## HfRh2Ga (space group I4/mmm, No. 139), Ni-on-Rh substitution, 1 out of 16
DFT (PBEsol) results
substitution energy: 1.0 eV

## MgHf2Ni9 (space group C2/m, No. 12), Cu-on-Ni substitution (site 2 of 3), 1 out of 27
DFT (PBEsol) results
substitution energy: -0.1 eV

## BiSbAs2 (space group R3m, No. 160), Sn-on-Sb substitution, 1 out of 7
r2SCAN+D3(BJ) results
substitution energy: -0.3 eV

## ScSi2 (space group C2/c, No. 15), Hf-on-Sc substitution, 1 out of 16
PET-MAD-S 1.6 (machine-learned potential) results
substitution energy: -0.1 eV

## Sc4Ge2O (space group I4/mmm, No. 139), Bi-on-Ge substitution, 1 out of 10
DFT-LDA results
remark: doubtful: it includes the strain energy of another functional's geometry
substitution energy: 0.4 eV

## BaIrIn2 (space group R3m, No. 160), Sn-on-In substitution (site 2 of 2), 1 out of 16
N12 results
remark: doubtful: it includes the strain energy of another functional's geometry
substitution energy: -0.6 eV

## WFe4Zn (space group F-43m), Co substituting for Fe, 1 in 16
hybrid DFT (HSE06) results
remark: doubtful: it includes the strain energy of another functional's geometry
substitution energy: -0.6 eV

## scheelite-type ZrSiO4, Li-on-Zr substitution, 1 out of 8
DFT (PBEsol) results
substitution energy: 11.6 eV